Computed values

compound; space group; system; functional; remark; result; measured
non-crystalline InGaZnO4 formed by cooling at 3 kelvin per picosecond; -; "Ga atom (bonded to 5 O; 3.75 Å from the defect) at an O vacancy (charge 0; the missing O was bonded to 2 Ga and 2 Zn; nearest metals Ga at 1.5 Å, Zn at 1.8 Å, Zn at 1.9 Å, Ga at 2.4 Å and Zn at 3.5 Å)"; DFT (r2SCAN); "not checked against measurements; a learned potential made the glass; with the core hole its sign may differ"; "Ga 1s binding energy shift in the initial-state approximation, relative to the Ga mean in the pristine film 0.06 eV; initial-state ΔBE(Ga 1s) vs. the same atom without the defect 0.09 eV"; -
gas-phase reaction CdEt2 → CdEt + Et; -; -; CCSD(T)//PBE0-D3(BJ); the same calculation in ωB97M-V missed its lab check; bond dissociation enthalpy (BDE) at 298 K 231.8 kJ mol⁻¹; -
ZrSi; Cmcm; at stoichiometry; RPBE + transition-state theory with r²SCAN vibrations; "the same calculation in r2SCAN missed its lab check on diffusion in compounds; a lower path may exist"; "local Arrhenius slope at 300 °C, as an activation energy, of the net-transport (not tracer) diffusivity of Zr in the b direction 6.36 eV; log₁₀ of the b-axis Zr diffusivity for net mass transport (not the tracer diffusivity) in cm²/s at 100 °C -84.7; log₁₀ of the b-axis Zr diffusivity for net mass transport (not the tracer diffusivity) in cm²/s at 300 °C -54.7; log₁₀ of the b-axis Zr diffusivity for net mass transport (not the tracer diffusivity) in cm²/s at 400 °C -46.4"; -
Cl at the Σ7(321)[-111] symmetric tilt GB in fcc Cu; -; on Cu sites, solute coverage 4.18 atoms/nm²; LAK + Landauer transport; "the same calculation in r2SCAN missed its lab check on pure metals' clean boundaries; the solute changed the boundary's structure; may not be converged"; "impurity-induced excess boundary resistance (resistance × area) 0.944 fΩ m²; resistance–area product (RA) 1.11 fΩ m²; average probability of electron reflection 55.8 %; Landauer conductance divided by cross-sectional area 0.5044 ×10¹⁵ S/m²"; -
amorphous In-Ga-Zn-O (In:Ga:Zn = 3:1:2); -; "O atom (bonded to 1 In, 1 Ga and 1 Zn; 3.17 Å from the defect) at interstitial H (charge -1; as H on metal; nearest metals Zn at 1.8 Å, In at 1.9 Å, In at 2.8 Å, Zn at 3.1 Å and Ga at 3.3 Å)"; LAK on r²SCAN geometries; "such values missed their lab check; a learned potential made the glass; usually not the lowest form at this charge; the sign means little, as η is near 1"; C_Q(¹⁷O) -4.41 MHz; -
a-InGaO (In:Ga = 1:2); -; "Ga atom (bonded to 4 O; to 5 O without the defect; 2.11 Å from the defect) at an O vacancy (charge +2; the missing O was bonded to 1 In and 2 Ga; nearest metals Ga at 2.1 Å, In at 2.1 Å, Ga at 2.2 Å, Ga at 2.6 Å and Ga at 3.4 Å)"; DFT (r2SCAN); "not checked against measurements; a learned potential made the glass; includes a lasting rearrangement of the glass; without the cell's charged background, about 0.2 eV higher per unit of positive charge; with the core hole its sign may differ"; "Ga 1s binding energy shift in the initial-state approximation, relative to the Ga mean in the pristine film 0.46 eV; initial-state ΔBE(Ga 1s) vs. the same atom without the defect 0.10 eV"; -
YNi2Si2; I4/mmm; -; RPBE; not checked against measurements; "ρ₀λ product along a (constant mean free path approximation) 12.2 ×10⁻¹⁶ Ω m²; ρ₀λ product along c (constant mean free path approximation) 8.13 ×10⁻¹⁶ Ω m²; direction-averaged ρ₀λ product (constant mean free path approximation) 10.4 ×10⁻¹⁶ Ω m²"; -
sapphire (Al2O3); -; P_O, total magnetic moment 0 μB for q = +7 and 1 μB for q = +6; DFT (r2SCAN); "it has rearranged away from the named sites; one charge is never the lowest (negative U); the same atoms are lower as another defect; an unsure charge correction; such barriers missed their lab check, and real ones can be far lower"; "Marcus electron-capture barrier, q = +7 1.25 eV; classical thermal barrier for hole capture from the 1D configuration-coordinate model, starting charge state +6 0.06 eV; Marcus barrier for valence-band hole capture by the +6 charge state 0.09 eV"; -
(Ca, Ti) co-doped layered hexagonal AlN with 4.17% Ca and 4.17% Ti on the cation sites, layers held flat; -; σ = 0, single SQS configuration, Al44Ca2Ti2N48; r²SCAN+rVV10; -; "ECN of N 4.6; mean bond length at N sites 1.957 angstrom"; -
Ir + Tl system (two neutral atoms in free space); -; zero of energy at infinitely separated atoms, lowest electronic state obtained; scalar-relativistic LDA; "not checked against measurements; lacks spin-orbit coupling, which matters here"; "interaction energy at a separation of 2 Å 0.076 eV; interaction energy at a separation of 2.2 Å -2.620 eV; interaction energy at a separation of 2.4 Å -3.464 eV"; -
Si(100)-(2×1) with one Si–NH2 and one Si–H per dimer and all Si–NH2 sites along the same edge of the row; -; "reaction BuSH → SBu* + H* (by S-H scission, opening one of the surface's Si-Si bonds; BuSH = butanethiol), surface cell area 1.18 nm², p = 10 Pa"; transition-state theory on r²SCAN+rVV10; "this method missed its lab check on sticking probabilities; with estimated vibrations"; "log10 of the forward prefactor in s⁻¹ at 250 °C, with the adsorbed state as the initial state 10.2; log10 of the rate constant from the adsorbed state in s⁻¹ at 250 °C -5.5"; -
bare Ru(0001); -; "reaction Hf(OiPr)4 → C12H27HfO4* + H* (by C-H scission; Hf(OiPr)4 = tetraisopropoxohafnium) at a full inhibitor layer of butanethiol (bound by BuSH → C4H9S* + ½ H2; 5.7 per nm²), less one molecule per cell,, 1.57 nm² cell"; optB88-vdW//r²SCAN+rVV10; not checked against measurements; reaction energy with the products still adsorbed, referenced to the separated reactants -0.34 eV; -
Li + Ba system (two neutral atoms in free space); -; zero of energy at infinitely separated atoms, lowest electronic state obtained; scalar-relativistic Hartree-Fock; not checked against measurements; "interaction energy at a separation of 0.8 Å 102.5 eV; interaction energy at a separation of 0.9 Å 70.16 eV; interaction energy at a separation of 1 Å 49.61 eV; interaction energy at a separation of 1.1 Å 35.67 eV; interaction energy at a separation of 1.2 Å 25.77 eV; interaction energy at a separation of 1.3 Å 18.63 eV"; -
ZrO2 in the polar orthorhombic Pca2₁ phase with Al on 6.25% of the cation sublattice, layered by filling adjacent cation planes ⊥ b in turn, and charge-compensating vacancies on 1.56% of O sites; -; fully relaxed Zr30Al2O63 supercell, single-domain, x_1 along the long axis and x_3 along P, with P referenced to fluorite; hybrid DFT (HSE06); not checked against measurements; "C44 76 GPa; C55 48 GPa; C66 93 GPa"; -
one H sitting in an O vacancy of amorphous In-Ga oxide having In:Ga = 1:5; -; -; DD-PBE0; "a learned potential made the glass; not checked against measurements"; "lowest single-hop barrier, standard deviation over sites (q = +1, H moves among the metals) 0.58 eV; standard deviation across sites of the minimum activation energy for a single hop of H from a metal to a hydroxyl, in the +1 charge state 0.27 eV"; -
(Gd, Ta) co-doped monoclinic HfO2 (P21/c) with 3.12% Gd and 3.12% Ta on the cation sites; -; σ = 0, single SQS configuration, Hf30GdTaO64; r²SCAN+rVV10; -; "ECN of Gd 6.8; mean bond length at Gd sites 2.273 angstrom; ECN of Hf 6.7; mean bond length at Hf sites 2.127 angstrom; ECN of Ta 6.6; mean bond length at Ta sites 2.044 angstrom"; -
Sn at the Σ3 (111)[1-10] symmetric tilt grain boundary in bcc Mo; -; on Mo sites, solute coverage 1.45 atoms/nm²; PBEsol + Landauer transport; "the same calculation in r2SCAN missed its lab check on pure metals' clean boundaries; may not be converged"; "impurity-induced excess boundary resistance (resistance × area) 0.077 fΩ m²; resistance–area product (RA) 0.849 fΩ m²; average probability of electron reflection 51.5 %; Landauer conductance divided by cross-sectional area 0.6069 ×10¹⁵ S/m²"; -
AlSb; F-43m; germanium replacing antimony at the intrinsic stacking fault on the (111) plane, -1 charge state, referenced to the corresponding bulk site on the energetically favored side of the polar fault; PBEsol on rescaled r²SCAN geometries (VASP); "not checked against measurements; uncertain by about 0.005 eV from the potential step across the fault"; "E_site (hexagonal stacking, 0.5 Å from the fault midplane toward the anion face) 0.031 eV; site energy ΔE in a hexagonal (h) stacking environment, 3.1 Å from the centre of the planar defect towards the cation-terminated face 0.021 eV; site energy at 4.0 Å from the fault center toward the anion face (cubic stacking) 0.010 eV"; -
interstitial oxygen in amorphous indium gallium oxide (In:Ga = 3:1); -; O_a–O_b peroxo species when q = 0, r(O_a–Ga) = 2.04 Å, r(O_a–In) = 2.14 Å, r(O_b–In) = 2.16, 2.32, 2.40 Å; DD-PBE0; "a learned potential made the glass; not checked against measurements, and a related check on crystals missed; a single hole may be bound too weakly; one site in one model"; effective correlation energy U -1.07 eV; -
alpha-quartz SiO2; P3221; interstitial Cr; r²SCAN with HSE06 band edges; "a lower state may be missing; the carriers may be the host's own; a charge may not be stable; a further charge may be stable"; most positive stable charge state 3 e; -
TaSi2(10-11); P6422; outer planes as cut: Ta/TaSi/Si/Si at depths of 0.0/0.6/1.1/1.7 Å; rev-vdW-DF2; not checked against measurements; work function Φ 3.96 eV; TaSi2 (P6222): work function = 4.71 eV (298 K)
wurtzite GaN; P63mc; Cr on Ga's site, charge 0, spin 3/2, about C1 symmetry, nucleus: Ga with 4 N at 1.95 Å, 3.2 Å from the atom with the most spin; hybrid DFT (HSE06); the isotropic part lacks core polarization; "principal value of A(⁶⁹Ga) closest to zero 24.3 MHz; intermediate-magnitude principal value of the ⁶⁹Ga hyperfine tensor 24.6 MHz; gallium-69 hyperfine parameter along the principal axis of strongest coupling 28.3 MHz"; -
interstitial O2 in amorphous In-Zn-O (In:Zn = 1:5); -; charge -1, as a superoxide ion, with O bonded to Zn at 2.03 Å, and O bonded to In at 2.29 Å, In at 2.49 Å; DFT (r2SCAN); a learned potential made the glass; "O–O bond length 1.325 angstrom; highest local vibrational mode frequency of the defect (harmonic, frozen host) 1158 cm^-1; average Bader effective charge of the O in question -0.41 e"; -
BN; F-43m; Ru on B's site; DD-RSH-CAM; a charge may not be stable; most positive stable charge state 2 e; -
SiCl2F on Si-terminated HfSi(210) (b < c < a setting); -; -; optB88-vdW//rev-vdW-DF2; the same calculation in rev-vdW-DF2 missed its lab check; formation energy relative to HF(g), SiH4(g), HCl(g) and H2(g) -4.75 eV; -
pre-reactive complex for gas-phase ligand exchange between PtF6 and AlH3 to form PtHF5 and AlH2F; -; in the S = 1 spin state; r²SCAN-D4//ωB97X-D3(BJ); "not checked against measurements; strong spin-orbit coupling is left out"; ΔH_298 with respect to the isolated reactants -296.8 kJ mol⁻¹; -
reaction TiCpNCl* → TiCpN* + Cl* on N/Ti-terminated TiN(100); -; -; harmonic transition-state theory on RPBE//rev-vdW-DF2; -; "log10(k_f/s⁻¹) at 200 °C 1.9; log10(k_f/s⁻¹) at 300 °C 3.9; log10(k_f/s⁻¹) at 400 °C 5.3; log10 of the reverse rate constant in s⁻¹ at 300 °C, per site at unit coverages 8.7"; -
zinc-blende GaP; F-43m; Sn on P's site, charge -1; DFT (r2SCAN); -; Sn off-site displacement Δr 0.00 angstrom; -
the aqueous cleavage of the Si-O bond of SiF3-OSiH3 (a cluster model of SiO2) by water (helped by H2PO4⁻); -; 3 further explicit waters, etchant at 1 mol/L, associative path; r²SCAN-D4/SMD//B3LYP-D4; "this method missed its lab check; the change with temperature is unreliable"; "log10 of the Eyring rate constant per bond (s⁻¹) at 80 °C and 1 M etchant 5.8; log10 of the Eyring rate constant per bond (s⁻¹) at 160 °C and 1 M etchant 6.6"; -
monoclinic (P21/c) HfO2 with Al on 6.25% of the cation sites and compensating vacancies on 1.56% of the O sites; -; clamped to the polar phase's (001) plane at +3% biaxial strain, in its own lowest orientation, one quasi-random Hf30Al2O63 cell; DFT (r2SCAN); not checked against measurements; "orientationally averaged static dielectric constant, clamped cell 17.8; ε_r,⊥ (static, clamped), long axis and twofold axis in the film's plane 19.4; average high-frequency dielectric constant ε_∞ 4.42; smallest principal static relative permittivity, strain-clamped 15.3; ε_2^S (static, ε_1^S ≤ ε_2^S ≤ ε_3^S, principal values) 18.1; largest principal static ε_r at constant strain 19.9"; -
disordered RuO2 layer on Ru(0001), with 3.8 OH per nm² (a model of ruthenium's native oxide); -; inhibitor layer of bis(dimethylamino)dimethylsilane (bound by SiMe2(NMe2)2 + H* → SiC4H12N* + C2H7N), in-plane cell area 1.57 nm²; RPBE//r²SCAN+rVV10; "r2SCAN+rVV10 missed its lab check on layers' densities and losses; its electronic state is in doubt; one patch of a glass that a learned potential made"; "coverage-dependent reaction energy per added molecule (0 to 0.6 molecules per nm²) -0.22 eV; coverage-dependent reaction energy per added molecule (0.6 to 1.3 molecules per nm²) -0.34 eV; coverage-dependent reaction energy per added molecule (1.3 to 1.9 molecules per nm²) 0.71 eV; coverage-dependent reaction energy per added molecule (1.9 to 2.5 molecules per nm²) 1.60 eV"; -
monoclinic HfO2; P21/c; V_O–Ti_Hf pair, charge 0, spin 1, on the O site with 3 Hf at a mean 2.08 Å, about C1 symmetry, nucleus: O with 3 Hf at 2.05 to 2.10 Å, 3.65 Å from the atom with the most spin; r²SCAN on HSE06 geometries; -; "electric quadrupole interaction constant eQV_zz/h of O-17 0.80 MHz; Voronoi spin population of the atom 0.032 electrons"; -